{"compound": "Co4Ag3Pd", "space_group": "R-3m, no. 166", "method": "MACE-MPA-0 (machine-learned potential)", "remark": "doubtful: the cell and its end members may not have kept one structure", "energy of mixing from CoAg and CoPd in the R-3m structure [meV/atom]": 11.11}